Calculated properties

Task: estimate the rev-vdW-DF2 result for the reaction Rh(C2H4)2Cp(g) + 5/4 (CH3)3CNH2(g) → Rh(s) + 51/8 C2H4(g) + 5/4 HCN(g) (remark: this method missed its lab check, putting depositions too far uphill).
Answer: ΔE<sub>el</sub> for the reaction 5.38 eV, ΔG at 200 °C with each gas at 1 bar 0.69 eV, ΔG at 300 °C with each gas at 1 bar -0.18 eV and ΔG at 400 °C with each gas at 1 bar -1.04 eV

Task: estimate the optB88-vdW//rev-vdW-DF2 result for the reaction Ru(C2H5)Cp(CO)2(g) + 7 (CH3)2NNH2(g) → Ru(s) + 7 CH3NCH2(g) + 7 HCN(g) + 2 CO(g) + 12 H2(g) (remark: this method missed its lab check, putting depositions too far uphill).
Answer: ΔE<sub>el</sub> for the reaction 13.69 eV, ΔG at 200 °C with each gas at 1 bar -3.68 eV, ΔG at 300 °C with each gas at 1 bar -6.56 eV and ΔG at 400 °C with each gas at 1 bar -9.47 eV

Task: estimate the optB88-vdW//rev-vdW-DF2 result for the reaction IrF6(g) + (CH3)3CNH2(g) → Ir(s) + CH3CCH(g) + HCN(g) + 6 HF(g) (remark: this method missed its lab check, putting depositions too far uphill).
Answer: ΔE<sub>el</sub> for the reaction -0.33 eV, ΔG at 200 °C with each gas at 1 bar -5.02 eV, ΔG at 300 °C with each gas at 1 bar -5.91 eV and ΔG at 400 °C with each gas at 1 bar -6.80 eV

Q: What does optB88-vdW//rev-vdW-DF2 give for the reaction MoO2(acac)2(g) + 15/16 (CH3)3CNH2(g) → Mo(s) + 19/8 CH3CCC(CH3)O(g) + 15/16 CH3CN(g) + 29/8 H2O(g) (acac: acetylacetonate) (remark: this method missed its lab check, putting depositions too far uphill)?
A: The ΔE<sub>el</sub> for the reaction is 8.45 eV, the ΔG at 200 °C with each gas at 1 bar is 3.76 eV, the ΔG at 300 °C with each gas at 1 bar is 2.86 eV and the ΔG at 400 °C with each gas at 1 bar is 1.97 eV.

Task: estimate the rev-vdW-DF2 result for the reaction Nb(CH3)3Cl2(g) + 7 SiH4(g) → NbSi2(s) + 3 SiH3CH3(g) + 2 SiH3Cl(g) + 13/2 H2(g) (remark: this method missed its lab check, putting depositions too far uphill).
Answer: ΔE<sub>el</sub> for the reaction -4.08 eV, ΔG at 200 °C with each gas at 1 bar -5.86 eV, ΔG at 300 °C with each gas at 1 bar -6.20 eV and ΔG at 400 °C with each gas at 1 bar -6.57 eV

Task: estimate the rev-vdW-DF2 result for the reaction 4/3 CoAl(s) + [CoCl2]2(g) → 10/3 Co(s) + 2/3 [AlCl3]2(g) (remark: this method missed its lab check, putting depositions too far uphill).
Answer: ΔE<sub>el</sub> for the reaction -4.67 eV, ΔG at 200 °C with each gas at 1 bar -4.15 eV, ΔG at 300 °C with each gas at 1 bar -4.04 eV and ΔG at 400 °C with each gas at 1 bar -3.94 eV

Q: What does r²SCAN+rVV10//rev-vdW-DF2 give for the reaction Ru(tmm)(CO)3(g) + 4 SiH2I2(g) → RuSi(s) + SiI4(g) + 2 C2H4(g) + 2 SiI2(g) + 3 CO(g) + 3 H2(g) (tmm: trimethylenemethane) (remark: this method missed its lab check, putting depositions too far uphill)?
A: The ΔE<sub>el</sub> for the reaction is 4.63 eV, the ΔG at 200 °C with each gas at 1 bar is 0.46 eV, the ΔG at 300 °C with each gas at 1 bar is -0.35 eV and the ΔG at 400 °C with each gas at 1 bar is -1.16 eV.

Q: What does r²SCAN+rVV10//rev-vdW-DF2 give for the reaction NiCp(NO)(g) + 2 SiH4(g) → NiSi2(s) + CpH(g) + 7/2 H2(g) + NO(g) (remark: this method missed its lab check, putting depositions too far uphill)?
A: The ΔE<sub>el</sub> for the reaction is -0.60 eV, the ΔG at 200 °C with each gas at 1 bar is -2.08 eV, the ΔG at 300 °C with each gas at 1 bar is -2.37 eV and the ΔG at 400 °C with each gas at 1 bar is -2.67 eV.